r²SCAN gives AlAu2Pt (P4mm) a bare Drude plasma energy of 7.01 eV, a minimum unscreened ħω_p over polarizations of 6.57 eV, a plasmonic quality factor −ε1/ε2 at 633 nm of 1.4, a solar absorptance αs (opaque) of 27 %, a luminous transmittance of a 10 nm thick film of 38 % and a width of the photon-energy range with hyperbolic dispersion of 0.00 eV.
r²SCAN gives AlAuPd (Cmcm) a bare Drude plasma energy of 7.57 eV, a minimum unscreened ħω_p over polarizations of 6.79 eV, a lowest plasmon energy of 16.62 eV, a plasmonic quality factor −ε1/ε2 at 633 nm of 1.9, a solar absorptance αs (opaque) of 27 % and a luminous transmittance of a 10 nm thick film of 52 %.
r²SCAN+rVV10 predicts that GdLa3O (Pm-3m) has a bare Drude plasma energy of 3.23 eV, a plasmonic quality factor −ε1/ε2 at 633 nm of 0.66, a solar absorptance αs (opaque) of 33 %, a luminous transmittance of a 10 nm thick film of 27 % and an average interband contribution to Im(ε) in the 800–2500 nm range of 49.
r²SCAN predicts that CaGaIr2Ti (I-4m2) has a bare Drude plasma energy of 3.27 eV, a minimum unscreened ħω_p over polarizations of 3.12 eV, a lowest plasmon energy of 14.30 eV, a solar absorptance αs (opaque) of 48 %, a luminous transmittance of a 10 nm thick film of 23 % and a width of the photon-energy range with hyperbolic dispersion of 0.00 eV.
r²SCAN predicts that IrPTi (Pnma) has a bare Drude plasma energy of 1.56 eV, a minimum unscreened ħω_p over polarizations of 1.25 eV, a lowest plasmon energy of 22.45 eV, a solar absorptance αs (opaque) of 46 %, a luminous transmittance of a 10 nm thick film of 18 % and a width of the photon-energy range with hyperbolic dispersion of 0.00 eV.
r²SCAN predicts that Ni4TiZn (F-43m) has a bare Drude plasma energy of 3.00 eV, a lowest plasmon energy of 12.61 eV, a plasmonic quality factor −ε1/ε2 at 633 nm of 0.17, a solar absorptance αs (opaque) of 34 %, a luminous transmittance of a 10 nm thick film of 18 % and an average interband contribution to Im(ε) in the 800–2500 nm range of 65.
r²SCAN gives IrRhTi4 (C2/m) a bare Drude plasma energy of 3.88 eV, a minimum unscreened ħω_p over polarizations of 3.17 eV, a lowest plasmon energy of 11.48 eV, a solar absorptance αs (opaque) of 40 %, a luminous transmittance of a 10 nm thick film of 13 % and a width of the photon-energy range with hyperbolic dispersion of 0.00 eV.
r²SCAN gives Ca3Hf2N6Nb (C2/m) a bare Drude plasma energy of 3.56 eV, a minimum unscreened ħω_p over polarizations of 3.45 eV, a lowest plasmon energy of 1.33 eV, a spectral width of the transmission window above the plasmon of 0.96 eV, a solar absorptance αs (opaque) of 64 % and a luminous transmittance of a 10 nm thick film of 78 %.
r²SCAN predicts that Zr3PdCu2Al3 (P-62m) has a bare Drude plasma energy of 2.62 eV, a minimum unscreened ħω_p over polarizations of 2.02 eV, a lowest plasmon energy of 15.67 eV, a solar absorptance αs (opaque) of 44 %, a luminous transmittance of a 10 nm thick film of 24 % and a width of the photon-energy range with hyperbolic dispersion of 0.00 eV.
r²SCAN+rVV10 predicts that Sb3Te (R-3m) has a bare Drude plasma energy of 9.17 eV, a minimum unscreened ħω_p over polarizations of 9.12 eV, a lowest plasmon energy of 5.34 eV, a plasmonic quality factor −ε1/ε2 at 633 nm of 3.4, a solar absorptance αs (opaque) of 8 % and a luminous transmittance of a 10 nm thick film of 20 %.
r²SCAN gives SiSrZn (P-6m2) a bare Drude plasma energy of 2.82 eV, a minimum unscreened ħω_p over polarizations of 1.90 eV, a lowest plasmon energy of 12.03 eV, a solar absorptance αs (opaque) of 58 %, a luminous transmittance of a 10 nm thick film of 36 % and a width of the photon-energy range with hyperbolic dispersion of 0.00 eV.
r²SCAN predicts that IrTiZn (Cmcm) has a bare Drude plasma energy of 4.83 eV, a minimum unscreened ħω_p over polarizations of 3.14 eV, a lowest plasmon energy of 14.16 eV, a solar absorptance αs (opaque) of 47 %, a luminous transmittance of a 10 nm thick film of 24 % and a width of the photon-energy range with hyperbolic dispersion of 0.00 eV.